1. low-density a-InGaZnO4 model with ρ = 5.53 g·cm⁻³, O atom (bonded to 1 In, 1 Ga and 2 Zn; 3.76 Å from the defect) at an O vacancy (charge 0; the missing O was bonded to 1 Ga and 2 Zn; nearest metals Ga at 1.4 Å, Zn at 1.8 Å, Ga at 2.9 Å, Zn at 3.1 Å and Ga at 3.8 Å): r²SCAN (remark: such values missed their lab check; a learned potential made the glass) ¹⁷O quadrupolar coupling constant C_Q 2.27 MHz, electric field gradient asymmetry parameter 0.55